Crystal & System & Functional & d_Br–Si (3 nearest Si) [Å] & Radial force constant k$_{r}$ between Br and each of its 3 nearest Si neighbours [eV/Å²] & Interatomic distance r(Br–Si) to the 4th closest Si atom [Å] & Bond-stretching force constant k between Br and its 4th closest Si atom [eV/Å²] \\
\hline
4H-silicon carbide & Br$_{C}$ center, 4H, C(h) site, q = +3 & DFT-r2SCAN & 2.33 & 5.5 & 2.35 & 5.1 \\